Computed values

Compound  Space group  System  Method  Remark  Result
KLaGeS4  P21  neutral La vacancy, 28-atom cell  PBEsol  -  total magnetic moment per cell 0.999 μB; largest local spin magnetic moment μ_spin 0.098 μB
K2NiF4-type Ca2SiO4  I4/mmm  Pt substituting for Ca, 1 in 10  r²SCAN  -  total magnetic moment per cell 1.999 μB; largest local spin magnetic moment μ_spin 1.364 μB
ordered Ga₀.₇₅Al₀.₂₅Sb  P4̄m2  neutral F interstitial (Fᵢ), 32-atom cell  r²SCAN  -  total magnetic moment per cell 1 μB; largest local spin magnetic moment μ_spin 0.321 μB
ordered Cd₀.₃₇₅Hg₀.₆₂₅Te  Cm  substitutional Bi impurity at the Te site (Bi(Te)) (site 6 of 8), 1 in 16  r2SCAN+D3(BJ)-ATM  doubtful: the moment doesn't fit the electron count, so bands are partly filled on this k-mesh  total magnetic moment per cell 0.667 μB; largest local spin magnetic moment μ_spin 0.148 μB
ordered AlP₀.₅As₀.₅  P3m1  substitutional Sn impurity at the Al site (Sn(Al)) (site 5 of 8), 1 in 32  r2SCAN+rVV10  doubtful: the moment doesn't fit the electron count, so bands are partly filled on this k-mesh  total magnetic moment per cell 0.556 μB; largest local spin magnetic moment μ_spin 0.081 μB
Cd₄HgS₄Se  P1  substitutional Sb impurity at the S site (Sb(S)) (site 4 of 4), 1 in 16  HSE06  doubtful  total magnetic moment per cell 1 μB
Li₇TaO₆  R3  substitutional Al impurity at the Li site (Al(Li)) (site 1 of 3), 1 in 14  PBEsol+SOC  -  total magnetic moment per cell 1.965 μB; largest local spin magnetic moment μ_spin 1.098 μB; maximum absolute site-resolved orbital moment m_orb 0.279 μB
UTi2O6  C2/m  Sc substituting for Ti, 1 in 8  r²SCAN  -  total magnetic moment per cell 7 μB; largest local spin magnetic moment μ_spin 1.756 μB
Si₂CN₄  Aea2  substitutional Ir impurity at the Si site (Ir(Si)), 1 in 8  LDA  -  total magnetic moment per cell 1 μB; largest local spin magnetic moment μ_spin 0.445 μB
Cu₄TiTe₄  I4̄2m  substitutional Bi impurity at the Te site (Bi(Te)), 1 in 16  EV93  doubtful  total magnetic moment per cell 0.329 μB; largest local spin magnetic moment μ_spin 0.121 μB
RbIrPoO₆  P312  neutral Li interstitial (Liᵢ), 27-atom cell  PBEsol  -  total magnetic moment per cell 5 μB; largest local spin magnetic moment μ_spin 0.738 μB
Sr₃ZnPtO₆  R3̄c  substitutional Cu impurity at the Zn site (Cu(Zn)), 1 in 4  r2SCAN+D3(BJ)  -  total magnetic moment per cell 1 μB; largest local spin magnetic moment μ_spin 0.631 μB
NaH₄AsO₅  P2₁/m  substitutional Si impurity at the As site (Si(As)), 1 in 4  PBEsol  -  total magnetic moment per cell 1 μB; largest local spin magnetic moment μ_spin 0.467 μB
CdAs₂  I4₁22  substitutional Hf impurity at the Cd site (Hf(Cd)), 1 in 8  r²SCAN  doubtful  total magnetic moment per cell 0.148 μB; largest local spin magnetic moment μ_spin 0.064 μB
KGaSe₂  C2/c  substitutional As impurity at the Se site (As(Se)), 1 in 16  PBEsol  -  total magnetic moment per cell 1 μB; largest local spin magnetic moment μ_spin 0.373 μB
ordered Mg₀.₄Zn₀.₆S  Imm2  substitutional F impurity at the S site (F(S)) (next to 3 Mg and 1 Zn), 1 in 15  r²SCAN  -  total magnetic moment per cell 1 μB; largest local spin magnetic moment μ_spin 0.160 μB
chalcopyrite CuGaS₂  -  substitutional Ti impurity at the Ga site (Ti(Ga)), 10% Ti  PBEsol  -  total magnetic moment per cell 1 μB; largest local spin magnetic moment μ_spin 0.706 μB
Ga₃AlN₃P  Pm  substitutional Zn impurity at the Ga site (Zn(Ga)) (site 1 of 3), 1 in 12  HSE06  doubtful  total magnetic moment per cell 0.000 μB; largest local spin magnetic moment μ_spin 0.000 μB
ZnAs₂  P2₁/c  substitutional Co impurity at the Zn site (Co(Zn)) (site 1 of 2), 1 in 8  r²SCAN  -  total magnetic moment per cell 3 μB; largest local spin magnetic moment μ_spin 2.169 μB
SrSiO3  Pm-3m  Sc substituting for Sr, 1 in 8  PBEsol  doubtful  total magnetic moment per cell 0.481 μB; largest local spin magnetic moment μ_spin 0.348 μB
HfCoAl₂  P4/mmm  neutral Co vacancy (V(Co)), 32-atom cell  HSE06  doubtful  total magnetic moment per cell 7.223 μB
Mg₂CdZnS₄  I4̄2m  substitutional Cu impurity at the Cd site (Cu(Cd)), 1 in 4  N12  -  total magnetic moment per cell 1 μB; largest local spin magnetic moment μ_spin 0.339 μB
Lu2TiO5  C2/c  neutral Lu vacancy, 32-atom cell  PBEsol  doubtful: the cell isn't fully relaxed  total magnetic moment per cell 3 μB; largest local spin magnetic moment μ_spin 0.697 μB
BeCdO2  I-42d  N substituting for O, 5% N  r2SCAN+D3(BJ)  -  total magnetic moment per cell 1 μB; largest local spin magnetic moment μ_spin 0.532 μB
SrCrO4  I41/a  V substituting for Cr, 1 in 4  PBEsol  -  total magnetic moment per cell 1 μB; largest local spin magnetic moment μ_spin 0.176 μB
CaCuPtO₄  Imma  substitutional Cl impurity at the O site (Cl(O)) (4-fold site), 1 in 16  LDA+U  -  total magnetic moment per cell 3 μB; largest local spin magnetic moment μ_spin 0.532 μB
CsCr₅Se₈  C2/m  neutral interstitial Cr (Crᵢ), 28-atom cell  HSE06  -  total magnetic moment per cell 36 μB; largest local spin magnetic moment μ_spin 3.783 μB
Cs₂TeOF₄  Cmcm  substitutional Bi impurity at the Te site (Bi(Te)), 1 in 4  HLE17  -  total magnetic moment per cell 1.02 μB; largest local spin magnetic moment μ_spin 0.800 μB
PuO  R3̄m  neutral interstitial Pu (Puᵢ), 28-atom cell  HSE06  -  total magnetic moment per cell 4.102 μB; largest local spin magnetic moment μ_spin 4.586 μB
SrS₂  C2/c  neutral Sr vacancy (V(Sr)), 24-atom cell  r²SCAN  doubtful: the moment doesn't fit the electron count, so bands are partly filled on this k-mesh  total magnetic moment per cell 1.697 μB; largest local spin magnetic moment μ_spin 0.116 μB
karrooite (MgTi₂O₅)  Cmcm  substitutional Ca impurity at the Ti site (Ca(Ti)), 1 in 12  r2SCAN+rVV10  -  total magnetic moment per cell 0.000 μB; largest local spin magnetic moment μ_spin 0.424 μB
Sr2ZnO2I2  -  N substituting for O in a sheet, 1 in 8  PBEsol  doubtful: the moment doesn't fit the electron count, so bands are partly filled on this k-mesh  total magnetic moment per cell 0.778 μB; largest local spin magnetic moment μ_spin 0.277 μB